According to B2GP-PLYP-D3(BJ)//ωB97X-D3(BJ), the formation of the HfCl2(NH2)⁺/NH2⁻ ion pair in electron collisions with free HfCl2(NH2)2 molecules (remark: not checked against measurements) has a thermochemical threshold at 0 K of 11.06 eV.

According to B2GP-PLYP-D3(BJ)//ωB97X-D3(BJ), the gas-phase ion-pair formation e⁻ + BClI2 → BClI⁺ + I⁻ + e⁻ (remark: not checked against measurements) has a thermochemical threshold at 0 K of 7.41 eV.

According to CCSD(T)//ωB97X-D3(BJ), the dissociative attachment process e + MoOCl(OH) → Cl + MoO(OH)⁻ in the gas phase (remark: not checked against measurements; some of this molecule's thresholds have a large triples correction) has a thermochemical threshold at 0 K of 3.21 eV.

At the ωB97M-V//ωB97X-D3(BJ) level, the gas-phase dissociative ionization e⁻ + SbH2(NMe2) → SbH(NMe2) + H⁺ + 2 e⁻ (remark: not checked against measurements) shows a thermochemical threshold at 0 K of 16.09 eV.

At the CCSD(T)//ωB97X-D3(BJ) level, the gas-phase dissociative ionization e⁻ + GaHMe → GaMe⁺ + H + 2 e⁻ (remark: not checked against measurements) shows a thermochemical threshold at 0 K of 9.44 eV.

At the PBE0-D3(BJ)//ωB97X-D3(BJ) level, the gas-phase dissociative electron attachment e⁻ + In(allyl)Me → InMe⁻ + allyl (remark: not checked against measurements) shows a thermochemical threshold at 0 K of 0.32 eV.

At the r2SCAN-D4//ωB97X-D3(BJ) level, dissociative ionization of gaseous Mo(CO)3 by electron impact to give Mo(CO)2 + CO⁺ + 2 e⁻ (remark: not checked against measurements; a ground state's spin is unsure) shows a thermochemical threshold at 0 K of 16.63 eV.

According to r2SCAN-D4//ωB97X-D3(BJ), dissociative electron ionisation of an isolated BCl2(O2CH) molecule into BCl(O2CH)⁺, atomic chlorine and 2 outgoing electrons (remark: not checked against measurements) has a thermochemical threshold at 0 K of 11.97 eV.

According to CCSD(T)//ωB97X-D3(BJ), the gas-phase dissociative electron attachment e⁻ + Pt(CO)2(PH3) → Pt(CO)(PH3)⁻ + CO (remark: not checked against measurements) has a thermochemical threshold at 0 K of 0.73 eV.

According to CCSD(T)//ωB97X-D3(BJ), the gas-phase dissociative electron attachment e⁻ + Bi(OMe) → Bi + OCH3⁻ (remark: not checked against measurements) has a thermochemical threshold at 0 K of 0.60 eV.

At the CCSD(T)//ωB97X-D3(BJ) level, the electron-induced loss of a singly charged hydrogen cation from gas-phase AlHCl2 leaving neutral AlCl2 and 2 free electrons (remark: not checked against measurements) shows a thermochemical threshold at 0 K of 17.19 eV.

According to B2GP-PLYP-D3(BJ)//ωB97X-D3(BJ), the gas-phase dissociative electron attachment e⁻ + Hthd → (CH3)3CC(OH)CHCO⁻ (rearranged) + tBu (parent molecule: 2,2,6,6-tetramethyl-3,5-heptanedione (enol)) (remark: not checked against measurements) has a thermochemical threshold at 0 K of 0.67 eV.